Computed values

MgCd2Zn3O6 (P31m)
functional: r²SCAN
energy of formation: -1.66 eV per atom

Sc3Au2Ga4 (C2/m)
functional: r2SCAN+SOC
remark: doubtful: it includes the strain energy of another functional's geometry
energy of formation: -0.77 eV per atom

ZrNbTe4 (zirconium niobium telluride) (C2/m, No. 12), two-dimensional (2D) nanosheet, 1L nanosheet
functional: DFT-LDA
remark: doubtful: it includes the strain energy of another functional's geometry
energy of formation: -0.54 eV per atom

Ti4NiZn (P4/mmm)
functional: DFT-LDA
remark: doubtful: it includes the strain energy of another functional's geometry
energy of formation: -0.23 eV per atom